DFT results

TcO3 (Pnma)
functional: HSE06
formation energy: -1.2 eV/atom

AlCr7O12 (P3, No. 143)
functional: r2SCAN+U
formation energy: -2.5 eV/atom

Ce2Fe6Be11 (R-3m, No. 166)
functional: r2SCAN
formation energy: 0.0 eV/atom

Au4Bi2S (C2/m)
functional: r2SCAN+rVV10
formation energy: -0.1 eV/atom

Cs3KLiInSn3 (Cc, No. 9)
functional: r2SCAN
formation energy: -0.4 eV/atom

CuMgNiCoSe4 (P21/m, No. 11)
functional: r2SCAN+rVV10
formation energy: -0.5 eV/atom

PbSnSe3 (Pnma, No. 62)
functional: r2SCAN+rVV10
formation energy: -0.4 eV/atom

TiV2Mn4Ga (I4/mmm, No. 139)
functional: r2SCAN
formation energy: -0.2 eV/atom

Au2RuSe3 (Pm, No. 6)
functional: r2SCAN+rVV10
formation energy: -0.2 eV/atom

YMo4N5 (Pbcm)
functional: r2SCAN
formation energy: -0.7 eV/atom

aluminium monofluoride (AlF) (P3, No. 143)
functional: r2SCAN
formation energy: -2.5 eV/atom

CoTi2Te5 (P-31m)
functional: r2SCAN+rVV10
formation energy: -0.6 eV/atom